DFT results

Crystal	Case	Theory	Remark	E(-1/-2) − Ev, 1L-WSe2 [eV]	E(-2/-3) − Ev, 1L-WSe2 [eV]
Se vacancy with added H near the interface of amorphous HfO2 on monolayer WSe2	d = 1.6 Å from interface 1 into ML WSe2	TASK	one site in one model; one charge is only metastable; the same calculation in HSE06 missed its lab check	1.82	2.12